Simulation summary

Within r2SCAN+rVV10 shifted to the HSE06 gap, Rb₃HPo (Pm-3m, no. 221) is found to have an onset of direct absorption at 10 per μm of 3.44 eV, a direct absorption at 589 nm of 0.00 per μm and an efficiency of an ideal solar cell 0.5 μm thick by direct absorption of 5.4 %. Within r²SCAN, MgIrCuSn (F-43m, no. 216) is found to have an absorption of a small sphere in water (400 to 700 nm) of 18 μm²/μm³ and an absorption of a small sphere in water (700 to 1350 nm) of 8.4 μm²/μm³.